formula  symmetry  case  functional  result  lab value
cobalt chloride CoCl3  P-31m  two-dimensional structure, number of layers: 3  HISS  theoretical minimum direct energy gap 4.024 eV  -
lithium lutetium sulfide LiLuS2  I41/amd  (101) face, film thickness 9.5 Å  HISS+SOC  theoretical minimum direct energy gap 4.095 eV  -
SiTe  C2  -  HSE06+D3  theoretical minimum direct energy gap 1.155 eV  -
(001) GeTe2 surface  C2/c  film thickness 17.2 Å  HSE12s  theoretical minimum direct energy gap 1.079 eV  -
Ag2SiSe3  Cmc21  (100) surface, 18.0 Å film  HISS  theoretical minimum direct energy gap 2.442 eV  -
beryllium silver tin sulfide BeAg2SnS4  I-42m  (100) face, film thickness 13.1 Å  DFT-PBEsol  theoretical minimum direct energy gap 0.874 eV  -
CdCl2-type CdBr2  -  -  HSE06@PBE  theoretical minimum direct energy gap 4.053 eV  band gap = 4.47 eV
lithium barium phosphide LiBaP  P-6m2  (11-20) face, film thickness 13.1 Å  HISS  theoretical minimum direct energy gap 1.342 eV  -
indium gallium aluminum antimonide In3GaAlSb5  Imm2  (100) face, film thickness 4.5 Å  HISS  theoretical minimum direct energy gap 1.676 eV  -
(100) ordered Sr0.8Ca0.2S surface  I4/mmm  film thickness 6.3 Å  HISS  theoretical minimum direct energy gap 2.518 eV  -
(100) Rb2NbO3F surface  I4mm  film thickness 8.0 Å  hybrid DFT (HSE06)  theoretical minimum direct energy gap 5.207 eV  -
(11-20) MgZn3Se3Te surface  R3m  film thickness 10.3 Å  hybrid DFT (HSE06)  theoretical minimum direct energy gap 2.617 eV  -
tungsten telluride WTe2  P-6m2  two-dimensional structure, number of layers: 2  HISS  theoretical minimum direct energy gap 1.494 eV; harmonic average of the effective mass of holes over crystal directions 0.340 mₑ  -
(10-10) Pb2Sn4S3Se3 surface  P-3m1  film thickness 3.6 Å  HSE12  theoretical minimum direct energy gap 1.335 eV  -
Ruddlesden-Popper Ba2SnO4  I4/mmm  -  MS1  theoretical minimum direct energy gap 3.726 eV  -
Bi2Sb4SeTe8  C2/m  -  HSEsol  theoretical minimum direct energy gap 0.415 eV; harmonic average of the effective mass of holes over crystal directions 0.128 mₑ  -